Calculated properties

We ran GGA-PBEsol on Ga2At3 in I41/amd, No. 141 (+1.5% biaxial strain in the (110) plane, other dimensions held) and found that its strain energy Es is 2.440 meV/atom and its avg. in-plane stress (+ = tension) is 0.713 GPa.